With r²SCAN, we obtain for Mn2Ba2CsH11 (space group I4/mmm, tetragonal) a formation energy of -0.3 eV/atom. Calculations on C14H17BrN2 (space group P2_1, monoclinic) with r²SCAN+rVV10 yield an energy above hull of 138 meV/atom, a cohesive energy of 4.77 eV/atom and a density of 1.49 g/cm³.